{"compound": "Pb2GeSn", "space_group": "R-3m", "method": "HISS", "lowest zone-center optical phonon frequency (negative if imaginary) [cm^-1]": 24.83}
{"compound": "AgInGeTe3S", "space_group": "P1, triclinic", "method": "r²SCAN", "volume per atom [Å3/atom]": 32.1}
{"compound": "Ba2ZrGeO6", "space_group": "Fm-3m, cubic", "system": "with the lattice vectors of Ba2ZrSnO6", "method": "HSE06", "computed band gap [eV]": 4.57}
{"compound": "Zn5SnSi", "space_group": "P4/mmm", "system": "on the lattice of Pd5SnSi", "method": "r²SCAN", "electronic density of states near the Fermi level (within about 0.2 eV) [states/eV per atom]": 0.308}
{"compound": "BaSnZnSb2", "space_group": "Cmc21, orthorhombic", "system": "at 1 gigapascals", "method": "GGA-PBEsol", "volume per atom [Å3/atom]": 29.2}
{"compound": "AgTeF6", "space_group": "Fm-3m, cubic", "method": "PET-MAD-S 1.6 (machine-learned potential)", "G_H [GPa]": 6.30, "VRH Young's modulus [GPa]": 17.99, "elastic stiffness c11 [GPa]": 71.52, "elastic stiffness c12 [GPa]": 26.06, "elastic stiffness c44 [GPa]": 1.60, "Poisson's ratio (Voigt–Reuss–Hill average)": 0.427}
{"compound": "WRu3Al2", "space_group": "P4/mmm, tetragonal", "system": "under biaxial strain of +2% in the (100) plane, other dimensions fixed", "method": "r²SCAN", "remark": "without LO-TO splitting", "highest optical phonon frequency at Γ [cm^-1]": 335}
{"compound": "Fe2CoGe", "space_group": "P4/mmm, tetragonal", "system": "(100) plane strained biaxially by +1%", "method": "r2SCAN+rVV10", "volume per atom [Å3/atom]": 12.1}
{"compound": "Mn2CoGa", "space_group": "F-43m, cubic", "system": "(001) plane strained biaxially by +1.2%", "method": "HSE06", "remark": "without LO-TO splitting", "highest optical phonon frequency at Γ [cm^-1]": 248}
{"compound": "PdTe", "space_group": "Cmcm, orthorhombic", "method": "HISS+SOC", "computed band gap [eV]": 0.00, "observed": "PdTe (NiAs type, P63/mmc): band gap 0 eV (a metal, no gap)"}
{"compound": "CdAlGaSe3Te", "space_group": "P1", "system": "+3% biaxial strain in the (100) plane, other dimensions held", "method": "SOGGA", "E_strain [meV/atom]": 11.61, "mean in-plane stress (negative in compression) [GPa]": 2.306}
{"compound": "Sc2Ga2AlAs5", "space_group": "I-4m2, tetragonal", "method": "PET-OMAD-S (machine-learned potential)", "volume per atom [Å3/atom]": 24.7}